[PBEsol] Mo₄S₂Se₅Te [P3m1, trigonal], neutral molybdenum-on-selenium antisite defect (site 3 of 5), relative to the pure elements, supercell of 36 atoms (remark: doubtful: it includes the strain energy of another functional's geometry): formation enthalpy = 4.8 eV
[SOGGA] Ga4AlAsSb4 [Imm2], neutral Ga vacancy (site 1 of 4), 30-atom cell, from the pure elements (remark: doubtful: it includes the strain energy of another functional's geometry): formation enthalpy = 2.6 eV
[PBEsol] NaC₂O₂ [P2₁/c, monoclinic], neutral carbon vacancy (site 1 of 2), relative to the pure elements, supercell of 40 atoms: formation enthalpy = 0.8 eV
[MACE-MPA-0 (machine-learned potential)] SrAuSbSe₃ [P2₁/m, monoclinic], neutral antimony vacancy, relative to the pure elements, supercell of 24 atoms: formation enthalpy = 1.5 eV
[SevenNet-0 (machine-learned potential)] Zr₆NO [P3̄1c, trigonal], neutral zirconium vacancy, relative to the pure elements, supercell of 32 atoms: formation enthalpy = 2.1 eV
[SevenNet-l3i5 (machine-learned potential)] CaNiCuSi2 [I-4m2], neutral Ni vacancy, 25-atom cell, from the pure elements: formation enthalpy = 1.6 eV
[r²SCAN] Mo3SnS6Se2 [P3m1], neutral S vacancy (site 6 of 6), 36-atom cell, from the pure elements (remark: doubtful: it includes the strain energy of another functional's geometry): formation enthalpy = 3.4 eV
[LDA] Cd₂STe [P3m1, trigonal], neutral tellurium vacancy (site 2 of 3), relative to the pure elements, supercell of 36 atoms (remark: doubtful: it includes the strain energy of another functional's geometry): formation enthalpy = 2.5 eV
[PET-OMat-S (machine-learned potential)] VPt₅Ni₆ [Immm, orthorhombic], neutral vanadium-on-platinum antisite defect (site 2 of 3), relative to the pure elements, supercell of 36 atoms: formation enthalpy = -1.0 eV
[PBEsol] Mg4CdZnSe6 [P2/m], neutral Cd vacancy, 48-atom cell, from the pure elements: formation enthalpy = 2.5 eV
[PBEsol] SrAuSi [P63/mmc], neutral Si vacancy, 24-atom cell, from the pure elements: formation enthalpy = 1.2 eV
[MACE-MPA-0 (machine-learned potential)] Hf₃Zr₃AlBi₂ [P6̄2m, hexagonal], neutral aluminum-on-bismuth antisite defect, relative to the pure elements, supercell of 27 atoms: formation enthalpy = 0.1 eV
[PBEsol] MnFe₂PtNi₂ [Pmmm, orthorhombic], neutral platinum vacancy, relative to the pure elements, supercell of 36 atoms: formation enthalpy = 2.5 eV
[HSE06] EuGa₂Al₂ [I4/mmm, tetragonal], neutral gallium-on-aluminum antisite defect, relative to the pure elements, supercell of 25 atoms (remark: doubtful: it includes the strain energy of another functional's geometry): formation enthalpy = 0.0 eV
[PBEsol] Ti₄C₂AsSe [P6̄m2, hexagonal], neutral titanium vacancy (site 2 of 2), relative to the pure elements, supercell of 32 atoms: formation enthalpy = 5.3 eV
[HSE06] La₂Pt₄ZnGa₃ [P4̄m2, tetragonal], neutral platinum-on-gallium antisite defect (5-fold site), relative to the pure elements, supercell of 30 atoms (remark: doubtful: it includes the strain energy of another functional's geometry): formation enthalpy = 0.5 eV